DFT results

Compound, Symmetry, System, Functional, Remark, Result
ZnInGaO4 (indium gallium zinc oxide), "R3m, #160", "Hf substitutional on In, modeled as ordered, 1 x 10^20 defects per cm^3 of charge +1, ignoring phonon scattering by free carriers, mean over all directions", HSE06 (partly with r2SCAN force constants) + T-matrix and Boltzmann transport, "the same calculation in r2SCAN missed its lab check on dopants that give free carriers; the defect's scattering is probably a little low; the real, disordered material conducts heat much less well", κ_lat at 300 K with boundary scattering (L = 20 nm) 5.45 W/(m·K); κ_lat at 300 K with boundary scattering (L = 100 nm) 9.56 W/(m·K); κ_lat at 300 K with boundary scattering (L = 1000 nm) 16.1 W/(m·K)
zinc-blende silicon carbide, -, "Be substitutional on Si, -1 charge state with 1 unpaired e⁻, excluding scattering by free carriers", HSE06 (partly with r2SCAN force constants) + T-matrix and Boltzmann transport, "the same calculation in r2SCAN missed its lab check on dopants that give free carriers; the defect's scattering is probably a little low; leaves out scattering by the defect's spin or reorientation; may not be converged in the phonon mesh; from a small supercell, whose images affect the defect strongly", "lattice thermal conductivity at 300 K for a defect concentration of 1 × 10¹⁷ cm⁻³ 541 W/(m·K); lattice thermal conductivity κL (300 K, 1e18 defects/cm³) 534 W/(m·K); κL at 300 K with 1 × 10¹⁹ defects/cm³ 484 W/(m·K); κph (T = 300 K, N_def = 1 × 10²⁰ cm⁻³) 300 W/(m·K); κ_lat(300 K) at a defect concentration of 1×10²¹ cm⁻³ 122 W/(m·K)"
AlN (aluminum nitride), -, "Ti substitutional on Al, neutral defect, S = 1/2, concentration 1 × 10²⁰ cm⁻³, directionally averaged", HSE06 (partly with r2SCAN force constants) + T-matrix and Boltzmann transport, the same calculation in r2SCAN missed its lab check; leaves out scattering by the defect's spin or reorientation, κ_lat at 300 K with the defects modeled as pure mass disorder 256 W/(m·K); lattice thermal conductivity κL at 300 K including only the force-constant perturbation of the defect 219 W/(m·K)
alpha-Ga2O3, R-3c, "interstitial Li, charge +1, no free-carrier scattering, 1e20 defects/cm³, averaged over directions", PBEsol (partly with r2SCAN force constants) + T-matrix and Boltzmann transport, the same calculation in r2SCAN missed its lab check on dopants that give free carriers; the defect's scattering is probably a little low, κ_lat at 300 K with boundary scattering (L = 20 nm) 5.37 W/(m·K); κ_lat at 300 K with boundary scattering (L = 100 nm) 8.18 W/(m·K); κ_lat at 300 K with boundary scattering (L = 1000 nm) 12.0 W/(m·K)